Q: What does DFT-HSE06 give for a N dopant on an O site in HgCdO2 (R-3m)?
A: The transition level ε(0/+) measured from the VBM is 0.59 eV, the donor ionization energy (0/+) is 1.32 eV, the acceptor ionization energy (-/0) is 1.61 eV and the transition level ε(-/0) measured down from the CBM is 0.30 eV.